[MVS] trigonal ordered HfS0.75Se0.75Te0.5 (space group P3m1) (remark: doubtful: the gap is so narrow that the bands may be crossed or inverted): theoretical smallest direct gap = 0.767 eV
[HSEsol] AlYPd2 (space group P4/mmm): theoretical band gap = 0.00 eV
[PET-OMAD-S (machine-learned potential)] cubic AgCu4Ti (space group F-43m): lowest optical phonon at the zone centre (negative if imaginary) = 85.83 cm⁻¹
[DFT (PBEsol)] orthorhombic CuIrRhTi (space group Pmmm) (remark: without LO-TO splitting): highest zone-center phonon frequency = 241 cm-1